1. PdFe4Zr (F-43m): HSE06 formation energy from the elements -0.18 eV atom⁻¹
2. Sr2BiSbO6 (R-3), at 4 GPa: r²SCAN (remark: without LO-TO splitting) top zone-centre optical mode 710 1/cm
3. NbNaLi2Se4 (I-42m): PBEsol (remark: doubtful: the cells may differ in a second way, such as a distortion that only some of them made, so their differences needn't come from the stated change) frequency of the lowest Γ-point optical mode (negative values denote imaginary frequencies) 61.89 1/cm
4. In2Ba6ON (Fm-3m): HSE06 (remark: doubtful: the cell and its end members may not have kept one structure) Ba3InO–Ba3InN mixing energy (Pm-3m endmembers as reference) -25.99 meV per atom
5. Zr2O (P42/mnm): r²SCAN average DOS within approximately ±0.2 eV of the Fermi level 0.472 states/eV per atom, directionally averaged bare plasma frequency 3.971 eV, ω_p (basal plane) 3.962 eV, bare c-axis plasma frequency ω_p,c 3.990 eV, ρ_0λ averaged over transport directions 14.71 10⁻¹⁶ Ω m², (ρλ)_ab 14.91 10⁻¹⁶ Ω m²
6. PdPtCuTa (I-4m2): r²SCAN ρ_ab (phonon-limited, 300 K) 51.52 μΩ cm, phonon contribution to the c-axis resistivity at room temperature 158.9 μΩ cm, λ_ep 0.896, conduction-electron mean free path at room temperature 2.850 nm
7. TiVCo2Bi2 (P-4m2): r²SCAN+rVV10 (remark: doubtful) formation energy from the elements -0.06 eV atom⁻¹
8. KSbS2 (P-3m1): HSE06 Θ_D (elastic) 289.0 K
9. TaTi2S5Se (P3m1), pressure: 1.5 GPa: r²SCAN+D3(BJ) volume strain ε_V -3.389 %
10. ZnNi4Sb (C2/m): PBEsol+DMFT maximum long-time d-shell magnetic moment in the paramagnetic phase 0.105 μ_B, maximum instantaneous local moment of a d shell 0.951 μ_B, QP mass enhancement 1.464
11. In3Co2Mn (Cmmm): LDA (remark: doubtful: it includes the strain energy of another functional's geometry) formation energy from the elements 0.12 eV atom⁻¹
12. NiVBaP2 (I-4m2), biaxially strained by +0.8% in the (110) plane: PBEsol (remark: without LO-TO splitting) top zone-centre optical mode 416 1/cm